{"formula": "beta-gallium sesquioxide", "sg": "C2/m, No. 12", "case": "substitutional Pd impurity at the Ga site, lowest-energy configuration for each charge state", "xc": "HSE", "remark": "not checked against measurements", "lowest principal value of the elastic dipole (positive if it expands the crystal) (charge +1, Fermi level at the valence band top) [eV]": 0.0, "middle principal value of the elastic dipole (positive if it expands the crystal) (charge +1, Fermi level at the valence band top) [eV]": 2.0, "highest principal value of the elastic dipole (positive if it expands the crystal) (charge +1, Fermi level at the valence band top) [eV]": 2.4}